* Y4N3 in R-3m: DFT (r2SCAN) width of the hyperbolic range of photon energy 0.09 eV, chroma C* 25, lightness L* 55, redness a* 15, yellowness b* 20, least plasma energy over polarisations 1.38 eV